DFT results

IrMg₂Ca in No. 63, In_{Mg}, 1 in 16 | PET-MAD-S 1.6 (machine-learned potential) | substitution energy E_sub -0.47 eV
(311) CrMo surface in No. 227, 7.2 Å film | WC (remark: doubtful: it includes the strain energy of another functional's geometry) | specific surface energy 3.74 J m⁻²
FePt3 in I4/mmm, (100) surface, 7.7 Å film | MACE-MPA-0 (machine-learned potential) | specific surface energy 2.08 J m⁻²
InAg₂, film with its surfaces parallel to the (001) planes, about 12 Å thick ({0001} on the underlying hexagonal axes) | HSE | N(E) within ~0.2 eV of EF 0.239 states/eV per atom
Ir₃MnLa₂ in No. 166, Ag_{Ir}, 1 in 12 | HSEsol | N(E) within ~0.4 eV of EF 0.497 states/eV per atom | DOS spin polarization near EF 0.95 % | cell spin magnetic moment 16.6 μB | maximum site-projected spin moment 4.173 μB
Ag4Cu in P4/nmm | GGA-PBEsol | lattice parameter a 2.859 Å | unit cell dimension c 19.13 Å | density ρ 10.51 g/cc | mean nearest-neighbour (NN) spacing 2.739 Å | minimum atomic pair distance r_min 2.659 Å
Ga2TeSe in P3m1, sheet, 1 layer | rev-vdW-DF2 (remark: doubtful) | EA 4.12 eV
TaTi₂Zr₃N₆ in No. 12 | HISS | N(E) within ~0.4 eV of EF 0.330 states/eV per atom
Mo₃Ta₃C₄ in No. 99 | PET-OMat-S (machine-learned potential) (remark: without LO-TO splitting) | top zone-centre optical mode 666 cm^-1
stannite CCdTS in No. 121, Be_{Cd}, 1 in 4 | GGA-PBEsol | computed largest spacing between adjacent energy levels near the Fermi level 0.342 eV | computed ε(lowest unoccupied) − ε(highest occupied) 0.000 eV [experiment: undoped Cu2CdSnS4 (tetragonal, I-42m): band gap 1.39 eV]
Hg₅CdSe₂Te₄ in No. 8, Va_{Te}× (site 1 of 4), 36-atom cell, from the pure elements | HSE (remark: doubtful: it includes the strain energy of another functional's geometry) | defect formation enthalpy ΔHf 1.35 eV
Mo2RuTe4 in P-1 | GGA-PBEsol (remark: without LO-TO splitting) | top zone-centre optical mode 290 cm^-1
Zn₃BeS₄ in No. 215 | HSE | volume per atom 18.4 Å³ per atom
GaRu₂Y₅ in No. 69, Cd_{Ga}, 1 in 4 | r²SCAN | lattice parameter a 10.81 Å | b 10.81 Å | unit cell dimension c 13.48 Å | mean distance between the dopant and its 10 nearest neighbours 3.312 Å | relative change in volume per atom 0.703 %
AlGa₄Mn in No. 140 | GGA-PBEsol | lattice parameter a 6.251 Å | unit cell dimension c 9.658 Å
PdLiRbF₆ in No. 149 | r2SCAN+D3(BJ)-ATM (remark: doubtful) | electron effective mass 6.61 m0
(110) AlCo₂Ir surface in No. 123, 3.7 Å film | r2SCAN+rVV10 | specific surface energy 2.29 J m⁻²
(010) FeMnS₃ surface in No. 11, 6.5 Å film | PBEsol+DMFT | highest long-lived on-site d-electron moment in the paramagnetic (PM) phase 1.452 μB | largest instantaneous d-shell magnetic moment 2.346 μB | mass enhancement factor 2.345
NiCo₃ in No. 59 | MACE-MPA-0 (machine-learned potential) | modulus of rigidity (Hill average) 102.5 GPa | VRH-averaged elastic modulus E 265.0 GPa | Poisson's ratio (Voigt–Reuss–Hill average) 0.292 | longitudinal wave speed cL in a polycrystal 6.246 km/s | polycrystalline shear wave velocity 3.383 km/s | elastic-constant Debye temperature TD 506.7 K
Ag2HgGeSSe3 in Cm | r²SCAN (remark: doubtful: the gap is so narrow that the bands may be inverted) | directionally averaged hole effective mass (harmonic mean) 0.236 m0
MoWS₂Te₂ in No. 6, ultrathin sheet, 2 layers | r2SCAN+rVV10 (remark: doubtful) | EA 5.21 eV
Sn₃ZnIr₄Sr₂ in No. 115, Va_{Sr}×, 30-atom cell, from the pure elements | r²SCAN | defect formation enthalpy ΔHf 3.82 eV
(110) Pd₄WV surface in No. 123, 7.7 Å film | N12 (remark: doubtful: it includes the strain energy of another functional's geometry) | specific surface energy 2.16 J m⁻²
Sc₈TeS₃ in No. 107 | v2-sregTM | N(E) within ~0.4 eV of EF 0.800 states/eV per atom
AlZnLa in No. 62 | r²SCAN | N(E) within ~0.4 eV of EF 0.498 states/eV per atom
TiIrAu in C2/m, Ni substituting for Ir, 1 in 12 | PET-OMat-S (machine-learned potential) | substitution energy E_sub 0.24 eV
Sn₅Ge₇ in No. 3, Va_{Ge}× (site 1 of 4), 24-atom cell | HSE | N(E) within ~0.4 eV of EF 0.211 states/eV per atom
WRuO₅ in No. 51, P_{O} (next to 2 Ru), 1 in 20 | PBEsol+DMFT | highest long-lived on-site d-electron moment in the paramagnetic (PM) phase 0.276 μB | largest instantaneous d-shell magnetic moment 1.521 μB
(010) MoWGeSi₃ surface in No. 63, 11.9 Å film | GAM | computed VBM–CBM gap 0.00 eV
(101̄0) Ga₆LaCa₂ surface in No. 191, 6.4 Å film | GGA-PBEsol | specific surface energy 1.12 J m⁻²
AlZn₂BaGe in No. 107, Va_{Zn}×, 25-atom cell, from the pure elements | rev-vdW-DF2 (remark: doubtful: it includes the strain energy of another functional's geometry) | defect formation enthalpy ΔHf 1.09 eV
(100) AgLaOSe surface in No. 129, 10.2 Å film | DFT-LDA | EA 3.25 eV